Simulation summary

GeTi3C3Sn [P3m1]
functional: rVV10
near-Fermi-level density of states (DOS, window half-width ≈ 0.2 eV): 0.575 states/eV per atom

InAsS4, sheet
functional: PBE
remark: doubtful: the average over energy may be far from the value at the Fermi level itself, and can even change the other way
near-Fermi-level density of states (DOS, window half-width ≈ 0.2 eV): 0.380 states/eV per atom

NbV2C2Sn [Imm2], at 3 GPa
functional: r²SCAN
near-Fermi-level density of states (DOS, window half-width ≈ 0.2 eV): 0.594 states/eV per atom

AuCuSn [I4/mmm]
functional: PBE+D3(BJ)
near-Fermi-level density of states (DOS, window half-width ≈ 0.2 eV): 0.306 states/eV per atom

C11b Cr2Al [#139]
functional: PBEsol
near-Fermi-level density of states (DOS, window half-width ≈ 0.2 eV): 0.849 states/eV per atom
Fermi velocity averaged over the Fermi surface: 2.719 10⁵ m/s

HfTiC2 [#123]
functional: PBEsol
near-Fermi-level density of states (DOS, window half-width ≈ 0.2 eV): 0.151 states/eV per atom
Fermi velocity averaged over the Fermi surface: 5.323 10⁵ m/s
G_Hill: 185.7 GPa
modulus of elasticity (Hill average): 448.2 GPa
C11: 495.4 GPa
C12: 158.8 GPa

LiSi2 [#164]
functional: revPBE
near-Fermi-level density of states (DOS, window half-width ≈ 0.2 eV): 0.392 states/eV per atom
Fermi velocity averaged over the Fermi surface: 5.524 10⁵ m/s

GaAs [#194]
functional: PBEsol
near-Fermi-level density of states (DOS, window half-width ≈ 0.2 eV): 0.423 states/eV per atom
E − E_WZ: 274.1 meV atom⁻¹

NbSe2 [#141]
functional: r²SCAN
near-Fermi-level density of states (DOS, window half-width ≈ 0.2 eV): 0.396 states/eV per atom

Au2CuClBr2 [P3m1]
functional: PBE
remark: doubtful
near-Fermi-level density of states (DOS, window half-width ≈ 0.2 eV): 0.300 states/eV per atom

Sn2Si [#74], [010] axis strained uniaxially by +0.5%
functional: vdW-DF
near-Fermi-level density of states (DOS, window half-width ≈ 0.2 eV): 0.112 states/eV per atom
energy relative to the unstrained structure: 0.148 meV atom⁻¹
tension-positive uniaxial stress: 0.284 GPa

orthorhombic Ag3Sn, +0.8% isotropic strain within the (010) plane
functional: PW91
near-Fermi-level density of states (DOS, window half-width ≈ 0.2 eV): 0.281 states/eV per atom